Simulation summary

With DFT (r2SCAN), we obtain for IrO4Ta in Pmn21, No. 31 a density of states within about 0.4 eV of the Fermi level of 0.326 states/eV per atom.

Calculations on Bi5Ga6Sb in Pmm2, No. 25 (uniaxial strain ε = +0.8% along [100]) with DFT (r2SCAN) yield a density of states within about 0.4 eV of the Fermi level of 0.075 states/eV per atom, an energy relative to the unstrained cell of 0.303 meV/atom and a uniaxial stress, positive in tension of 0.465 GPa.

With rSCAN, we obtain for LiV2O4 in Fd-3m a density of states within about 0.4 eV of the Fermi level of 0.347 states/eV per atom, a spin polarisation near the Fermi level of 92.93 % and a largest spin moment on one atom of 1.425 μB.

Calculations on C5Ti8 in R-3m, No. 166 (12 GPa) with revPBE yield a density of states within about 0.4 eV of the Fermi level of 0.478 states/eV per atom.

Calculations on Ge2SbTe5Y in P3m1, No. 156 (P3m1 ordering, 10% unlike pairs) with DFT-PBE yield a density of states within about 0.4 eV of the Fermi level of 0.504 states/eV per atom.

With rev-vdW-DF2, we obtain for N2RuTa in P-6, No. 174 a density of states within about 0.4 eV of the Fermi level of 0.714 states/eV per atom.

Calculations on Cl2Fe in C2/m, No. 12 (uniaxial strain ε = +0.5% along [010]) with rev-vdW-DF2 (remark: not the ground state; doubtful) yield a density of states within about 0.4 eV of the Fermi level of 0.937 states/eV per atom.

Calculations on ordered W0.375Mo0.625N in P3m1, No. 156 (6 GPa) with DFT-PBE yield a density of states within about 0.4 eV of the Fermi level of 0.377 states/eV per atom.